Simulation summary

In the lab, Hf (P63/mmc) shows a resistivity of 32.7 μΩ cm (hexagonal, single crystal, along c, 273 K). Calculations on hcp hafnium with PBEsol yield a resistivity from phonons at 300 K (along c) of 28.11 μΩ cm and an electrons' mean free path at 300 K of 5.061 nm. Calculations on cubic ZrAl3 (zirconium trialuminide) (space group Pm-3m) (in the ZrIr3 lattice) with PBEsol yield a lowest optical phonon at the zone centre (negative if imaginary) of 251.9 cm⁻¹. Calculations on WMoN2 (space group Imm2) with PET-MAD-S 1.6 (machine-learned potential) yield a formation energy of -0.31 eV per atom. Calculations on rock-salt titanium nitride (+0.8% uniaxial strain parallel to [111]) with MEAM (force field) yield a lowest optical phonon at the zone centre (negative if imaginary) of 541.2 cm⁻¹. With PBE, we obtain for tetragonal Ru2Ti3 (space group I4/mmm) a density of states within about 0.2 eV of the Fermi level of 0.512 states/eV per atom. Calculations on beta-molybdenum monoboride with r2SCAN yield an electron-phonon coupling constant λ of 0.582 and an electrons' mean free path at 300 K of 6.450 nm. Calculations on RbO3Br (space group R3m) (-1% biaxial strain in the (0001) plane) with BLYP (remark: doubtful: it relaxed to a cell whose proportions differ from the given one's by over 8%) yield an energy relative to the unstrained cell of 0.438 meV/atom and a mean in-plane stress, positive in tension of -0.339 GPa. With r2SCAN, we obtain for tetragonal CaO2Zn (space group I4_1/amd) a mean electron effective mass of 0.35 electron masses.